Simulation summary

Calculations on AgBr2Li4N (space group R-3m, #166) with r2SCAN yield a CBM effective mass of 0.30 m_0.